First-principles data

## orthorhombic ordered KTa<sub>0.5</sub>Nb<sub>0.5</sub>O<sub>3</sub> in Imm2, -2% (010) biaxial strain
PBEsol results
V/N: 12.3 A^3/atom

## cubic In<sub>4</sub>Co<sub>4</sub>BiSb<sub>3</sub> in P-43m
r2SCAN results
calculated density: 8.879 g/cm3
mean nearest-neighbour distance: 2.658 Å
lattice parameter along the a axis: 6.192 Å
average distance from the Co site to its 8 nearest neighbors: 2.682 Å

## MoVTe4 in P-6m2
rVV10 results
V/N: 26.7 A^3/atom

## monoclinic BeMg<sub>3</sub>Te<sub>4</sub> in Cm
PBEsol results
transverse elastic wave velocity in the polycrystal: 1.921 km/s
θ<sub>D</sub> from elastic constants: 206.1 K

## hexagonal VO<sub>3</sub> in P6<sub>3</sub>22
LDA results
remark: doubtful
V/N: 10.9 A^3/atom

## tetragonal Rb<sub>2</sub>K<sub>2</sub>OBr<sub>2</sub> in I4/mmm
HSE06 results
V/N: 34.0 A^3/atom

## tetragonal AgAlSiSe<sub>4</sub> in I-4
r2SCAN results
formation energy: -0.64 eV per atom

## tetragonal NbMoPd in P4/nmm, -1% (001) biaxial strain
HSE06 results
V/N: 15.9 A^3/atom